Computed values

crystal & space group & method & result \\
\hline
La7SiBi2N2 & I4/mmm & r²SCAN+rVV10 & Im ε_inter at ħω = 3 eV 11; Im ε_inter at ħω = 5 eV 8.7 \\
Y2NiSn & #11 & r2SCAN meta-GGA & bulk modulus B0 75 GPa \\